First-principles data

* HfN₄Ta₂(201) slab (C2/m): RPBE (remark: on (201), O next to Hf, H to N and Ta) barrier to splitting adsorbed H2O in RPBE 0.48 eV, transition-state energy for splitting H2O in RPBE -0.01 eV
* MgN₄Ti₃(201) slab (Cmmm): RPBE (remark: on (201), O next to Mg, H to Mg and N) barrier to splitting adsorbed H2O in RPBE 0.28 eV, transition-state energy for splitting H2O in RPBE -0.07 eV
* Ge₅Ti₃V₃(100) slab (C2/m): RPBE (remark: on (100), next to Ti) barrier to splitting adsorbed H2O in RPBE 0.56 eV, transition-state energy for splitting H2O in RPBE -0.452 eV
* TiW₃(001) slab (Immm): RPBE (remark: on the TiW side of (001), O next to Ti and W, H to Ti) barrier to splitting adsorbed H2O in RPBE 0.23 eV, transition-state energy for splitting H2O in RPBE -0.07 eV
* Hf8C4N3 (C2/m), (010) surface: RPBE (remark: on the Hf2CN side of (010), O next to Hf, H to C and Hf) barrier to splitting adsorbed H2O in RPBE 0.06 eV, transition-state energy for splitting H2O in RPBE -0.332 eV
* Sb₂SiTi₅(100) slab (I4/mcm): RPBE (remark: on (100), next to Ti) barrier to splitting adsorbed H2O in RPBE 0.14 eV, transition-state energy for splitting H2O in RPBE -0.568 eV, energy of H2O's fragments side by side in RPBE -3.05 eV
* Cu₂GaLa₂(001) slab (Immm): RPBE (remark: on (001), O next to La, H to Cu and La) barrier to splitting adsorbed H2O in RPBE 0.24 eV, transition-state energy for splitting H2O in RPBE -0.322 eV, energy of H2O's fragments side by side in RPBE -2.40 eV
* MgTi2N3 (Pnma), (010) surface: RPBE (remark: on (010), O next to Ti, H to N and Ti) barrier to splitting adsorbed H2O in RPBE 0.20 eV, transition-state energy for splitting H2O in RPBE -0.12 eV